Task: estimate the PBEsol result for TaWSi2C4 [Cm].
Answer: a 5.436 Å, length of lattice vector b 3.139 Å, lattice parameter c 11.04 Å, mass density 8.271 g/cm3, average nearest-neighbor distance 1.939 Å and average bond length from Ta to its 4 closest atoms 2.053 Å

Q: What does r2SCAN give for Sn incorporated on the Al sublattice (SnAl) (site 1 of 4) in monoclinic Ga2Al2NP3 [#6] (1 in 8)?
A: The a is 7.501 Å, the length of lattice vector b is 3.699 Å, the lattice parameter c is 10.36 Å, the average bond length at the dopant site (4 nearest neighbors) is 2.451 Å and the change in cell volume per atom is 1.518 %.

Q: What does r2SCAN give for B substituting for Si (site 2 of 2) in PdSi3P4 [I-42m] (1 in 12)?
A: The a is 5.186 Å, the lattice parameter c is 10.56 Å, the average bond length at the dopant site (4 nearest neighbors) is 2.048 Å and the change in cell volume per atom is -2.471 %.

Q: What does r2SCAN give for Pb incorporated on the Sb sublattice (PbSb) in tetragonal TiPd5Sb [#123] (1 in 4)?
A: The a is 3.950 Å, the lattice parameter c is 7.552 Å, the average bond length at the dopant site (8 nearest neighbors) is 2.754 Å and the change in cell volume per atom is 0.674 %.